DFT results

Q: What does LC-ωPBE-D3(BJ)/SMD//B3LYP-D4 give for the aqueous cleavage of the Si-N bond of SiH2(NH2)-NHSiH3 (a cluster model of hydrogen-rich nitride or polysilazane) by acid hydrolysis with H3O⁺ (3 further explicit waters, etchant at 1 mol/L, associative path) (remark: this method missed its lab check)?
A: The ΔG(separated reactants → reactant complex) at 25 °C is -7.9 kJ mol⁻¹, the Gibbs energy change from the separated reactants to the first intermediate (adduct) at 25 °C is -21.7 kJ mol⁻¹, the second-intermediate free energy referenced to the free reactants (adduct, 25 °C) is -9.5 kJ mol⁻¹, the G(TS3, H transfer) − G(isolated reactants) at 25 °C is -3.8 kJ mol⁻¹, the ΔG(separated reactants → adduct IM3) at 25 °C is -49.4 kJ mol⁻¹ and the Gibbs free energy change from the separated reactants to the product complex at 25 °C is -60.0 kJ mol⁻¹.

Q: What does HSE06 give for a Si vacancy near the interface of SiO2 on 4H-SiC(11-20) (6.8 Å inside the 4H-SiC as measured from interface 2, site with 4 bonds to C) (remark: one site in one model; the defect moves or rebonds away from this site)?
A: The total spin magnetization in charge state 0 is 2 Bohr magnetons, the R$_{min}$(C-C) across the vacancy (charge 0) is 1.56 angstrom and the peak single-atom spin from Hirshfeld population analysis, on C, in the 0 charge state is 0.48 Bohr magnetons.

Q: What does r²SCAN give for regular Hf-O bonding site near the all-amorphous interface of HfO$_2$ on InGaZnO$_4$ (2.3 Å into the amorphous HfO2 from interface 1, total charge 0, reaction: Hf-O + H2 → Hf-H + H-O) (remark: one path at one site in one model; not checked against measurements)?
A: The initial-state energy relative to the isolated neutral site and gas-phase H$_2$ is 1.30 eV, the apparent activation energy relative to the separated neutral site and gas-phase H$_2$ is 1.68 eV and the final-state energy, E$_{FS}$, with the bare neutral site and H$_2$ in the gas phase as the energy zero is 1.32 eV.

Task: estimate the ωB97M-V//ωB97X-D3(BJ) result for the gas-phase dissociative ionization e⁻ + LuMe → Lu⁺ + CH3 + 2 e⁻ (remark: not checked against measurements).
Answer: 0 K thermochemical threshold energy 8.47 eV

Q: What does harmonic transition-state theory on rev-vdW-DF2 give for the reaction Ru(acac)3* → Ru(CH3C(O)CHC(CH2)O)(acac)2* + H* on Ru(0001) precovered with 5.0 H per nm² (1.59 nm² cell, acac: acetylacetonate) (remark: this method missed its lab check on clean surfaces' barriers; the search may have missed a lower arrangement of the layer; may be too fast, as any rise to the separated fragments isn't counted)?
A: The log10(k$_f$/s⁻¹) at 200 °C is 12.3, the log10(k$_f$/s⁻¹) at 300 °C is 12.3 and the log10(k$_f$/s⁻¹) at 400 °C is 12.3.

Task: estimate the r²SCAN result for silicon (Fd$\bar{3}$m) (sheared along [11$\bar{2}$] on the (111) plane with hydrostatic pressure held at 8 GPa, remaining stresses relaxed, stress and strain referenced to the hydrostatically compressed crystal).
Answer: shear component of the Cauchy stress at an imposed shear strain of 21% 7.43 GPa, shear component of the Cauchy stress at an imposed shear strain of 24.5% 7.67 GPa, shear component of the Cauchy stress at an imposed shear strain of 28% 7.89 GPa, shear component of the Cauchy stress at an imposed shear strain of 31.5% 7.79 GPa and shear component of the Cauchy stress at an imposed shear strain of 35% 7.69 GPa

Task: estimate the scalar-relativistic r2SCAN result for a neutral Tl atom interacting with a neutral Bi atom in vacuum (lowest-lying state found, unrestricted orbitals).
Answer: spin-squared expectation value ⟨S²⟩ at 0.45 Å 1.00, spin-squared expectation value ⟨S²⟩ at 0.5 Å 2.01, spin-squared expectation value ⟨S²⟩ at 0.6 Å 2.00, spin-squared expectation value ⟨S²⟩ at 0.7 Å 2.00, spin-squared expectation value ⟨S²⟩ at 0.8 Å 2.00 and spin-squared expectation value ⟨S²⟩ at 0.9 Å 2.00

Task: estimate the r²SCAN result for a defect pair of carbon at the oxygen position and fluorine at the oxygen position (C$_{O}$–F$_{O}$) in beta-gallium oxide (C2/m) (charge +1, on the O site with 3 Ga at 1.84 to 1.94 Å, atom: Ga with 4 O at 1.93 to 2.24 Å, 1 C at 1.95 Å and 1 F at 2.26 Å, 2.0 Å from the defect).
Answer: ground-state q$_{Bader}$(Ga) 1.79 e and Δq$_{Bader}$(Ga) relative to the pristine bulk -0.21 e

Task: estimate the B3LYP-D4/C-PCM result for the first intermediate in the aqueous cleavage of the Si-N bond of Si(OSi(OH)3)(OH)2-NHSiH3 (a cluster model of nitride with silica on it) by HF2⁻ (3 further explicit waters, etchant at 1 mol/L, associative path; at this point: adduct).
Answer: distance between the central Si and the leaving N 1.744 angstrom, silicon–fluorine distance in the new bond 1.806 angstrom and ∠(new ligand–central atom–leaving group) 87 deg

Task: estimate the PBEsol result for the band of the rock of CH3 bonded to N (the highest in wavenumber of 3 such; one mode per cell) at the reacting site after the step O-H* + SiMe2(NMe2)2 → O-SiMe2(NMe2)* + HNMe2 on hydroxyl-terminated monoclinic HfO$_2$($\bar{1}$11) with 2.3 terminal and 2.3 bridged OH per nm² (1.3 nm² per periodic cell) (remark: such values missed their lab check in r2SCAN+rVV10; the product may have lower forms).
Answer: harmonic vibrational frequency 1191 cm⁻¹

Q: What does scalar-relativistic Hartree-Fock give for a neutral Ne atom interacting with a neutral I atom in vacuum (state: lowest found, energy reference: free atoms) (remark: not checked against measurements)?
A: The pair interaction energy at an interatomic distance of 1.8 Å is 4.860 eV, the pair interaction energy at an interatomic distance of 2 Å is 2.596 eV, the pair interaction energy at an interatomic distance of 2.2 Å is 1.375 eV, the pair interaction energy at an interatomic distance of 2.4 Å is 0.721 eV, the pair interaction energy at an interatomic distance of 2.6 Å is 0.373 eV and the pair interaction energy at an interatomic distance of 2.8 Å is 0.191 eV.

Q: What does r2SCAN+rVV10 give for the etch step (*O)3Si(CF3) + HCl(g) → (*O)2SiCl(CF3) + *OH (HCl breaking the Si-O back bond) on (101)-oriented α-cristobalite SiO$_2$ with 4.9 single surface silanol groups per square nanometer (A$_{cell}$ = 1.63 nm²)?
A: The computed electronic band gap of the thin slab prior to the step, with surface states included is 6.75 eV, the computed band gap of the thin slab at the transition state, including surface states is 6.08 eV and the computed thin-slab band gap including surface states with the products adsorbed is 6.51 eV.

Task: estimate the LAK on r2SCAN geometries result for an In atom (bonded to 5 O at 2.08 to 2.23 Å) in amorphous indium gallium zinc oxide with an atomic ratio of In:Ga:Zn = 5:1:3 (no defects, quench #1) (remark: such values missed their lab check, which had only other elements; a learned potential made the glass).
Answer: ¹¹⁵In nuclear quadrupole coupling constant (C_Q) -155 MHz

Q: What does scalar-relativistic CCSD(T) give for a neutral Cr atom interacting with a neutral Kr atom in vacuum (state: lowest found, energy reference: free atoms) (remark: not checked against measurements; less sure, as one determinant describes the pair poorly)?
A: The pair interaction energy at an interatomic distance of 1.5 Å is 17.01 eV and the pair interaction energy at an interatomic distance of 1.6 Å is 11.64 eV.

Task: estimate the transition-state theory with Eckart tunneling on PW6B95-D3(BJ)//ωB97X-D3(BJ) result for the gas-phase oxidative addition RhCl(PF3)2 + CH3OH → RhH(CH3O)Cl(PF3)2 (remark: the same calculation in ωB97M-V missed its lab check on rates; may be far slower at low pressure).
Answer: log10(k$_∞$/cm³ molecule⁻¹ s⁻¹) at 100 °C -25.3, log10(k$_∞$/cm³ molecule⁻¹ s⁻¹) at 200 °C -23.0, log10(k$_∞$/cm³ molecule⁻¹ s⁻¹) at 300 °C -21.5 and log10(k$_∞$/cm³ molecule⁻¹ s⁻¹) at 400 °C -20.4

Task: estimate the rev-vdW-DF2 result for MoHO$_2$I* + H* → MoO$_2$I* + H$_2$* on Mo(110) (remark: this method missed its lab check; only an estimate, as no saddle converged).
Answer: reaction barrier referenced to the separately adsorbed reactants 1.32 eV

Task: estimate the r2SCAN+rVV10 result for wurtzite AlN with Mg on 8.33% of the cation sites and Zr on 8.33% of the cation sites ((0001) film at +3% biaxial strain, one quasi-random Al40Mg4Zr4N48 cell).
Answer: effective coordination number around Al 3.9, d$_{mean}$(Al), bond length 1.921 angstrom, effective coordination number around Mg 4.0, d$_{mean}$(Mg), bond length 2.091 angstrom, effective coordination number around Zr 4.1 and d$_{mean}$(Zr), bond length 2.085 angstrom

Q: What does harmonic transition-state theory on optB88-vdW//rev-vdW-DF2 give for CoCl$_2$* + Si* → CoCl* + SiCl* on Co(0001) (remark: the same calculation in rev-vdW-DF2 missed its lab check on barriers; the saddle is only one stage's, and another may be higher; DFT didn't follow the whole path)?
A: The log10 of the forward rate coefficient in s⁻¹ per surface site at 200 °C, for unit coverages of the reactants is 8.8, the log10 of the forward rate coefficient in s⁻¹ per surface site at 300 °C, for unit coverages of the reactants is 9.6, the log10 of the forward rate coefficient in s⁻¹ per surface site at 400 °C, for unit coverages of the reactants is 10.1 and the log10 of the reverse rate constant in s⁻¹ at 300 °C, per site at unit coverages is 10.2.

Task: estimate the r2SCAN+rVV10 result for a surface Al atom (bonded to 4 O, and to O of the adsorbate; 1.7 Å below the adsorbate-free surface's top heavy atom) beside intact adsorbed AlMe2(OiPr) on amorphous Al$_2$O$_3$ surface at a coverage of 7.2 OH per nm² (adsorbed at a surface density of 0.90 × 10¹⁴ per cm²) (remark: one small patch, and a learned potential made the glass; the surface is metastable, as it has a lower form; a bond of the surface opens).
Answer: minimum bond distance r$_{min}$(Al–O) 1.81 angstrom, longest Al–O bond length 1.96 angstrom and distance from surface Al to the bonded O atom of the adsorbate 1.88 angstrom

Q: What does r2SCAN+rVV10 give for butanal adsorbed on bare monoclinic WO3(001) (molecular adsorption, coverage 0.92 nm⁻²)?
A: The E$_{def}$(surface) is 0.21 eV, the deformation energy of the adsorbate is 0.05 eV, the adsorbate-slab interaction energy, excluding deformation energies is -1.68 eV and the nonlocal correlation contribution to the adsorption energy (dispersion) is -0.35 eV.

Q: What does rev-vdW-DF2 give for star-C4 adsorbed on Al-terminated Al3Ta(110) (star-C4: three bare carbon atoms around a fourth)?
A: The adsorption-induced work function change at a coverage of one adsorbate per 1.4 nm² is 0.30 eV and the harmonic ν$_{max}$ of the adsorbate is 1323 cm⁻¹.

Task: estimate the r²SCAN result for La on Hf's site in a stack of amorphous HfO2 and amorphous SiO2 between TiN(001) electrodes with 1.7 more O per nm² (2.9 Å from the outermost electrode plane at interface 1 (with a-HfO$_2$), site bonded to 1 N and 6 O, 8.6×10¹³ cm⁻²) (remark: one site in one model).
Answer: Bader electron transfer from the defect to the electrode -0.48, length of the shortest bond formed by the La atom, with O 2.19 angstrom and Bader charge on La 2.09 e

Q: What does transition-state theory with Eckart tunneling on PW6B95-D3(BJ)//ωB97X-D3(BJ) give for the gas-phase reaction MoOF4 + Si(NH2)4 → MoO(NHSi(NH2)3)F3 + HF (second reactant: a molecular model of an amino group; surface modeled: silicon nitride) (remark: not checked against measurements; part of the path wasn't followed, so the barrier may be higher)?
A: The log10(k$_∞$/cm³ molecule⁻¹ s⁻¹) at 100 °C is -17.0, the log10(k$_∞$/cm³ molecule⁻¹ s⁻¹) at 200 °C is -16.4, the log10(k$_∞$/cm³ molecule⁻¹ s⁻¹) at 300 °C is -16.0 and the log10(k$_∞$/cm³ molecule⁻¹ s⁻¹) at 400 °C is -15.7.

Task: estimate the r2SCAN+rVV10//rev-vdW-DF2 result for CH$_2$* on Al-terminated RuAl(100) (remark: the same calculation in rev-vdW-DF2 missed its lab check).
Answer: formation energy relative to CH$_4$(g) and H$_2$(g) 1.34 eV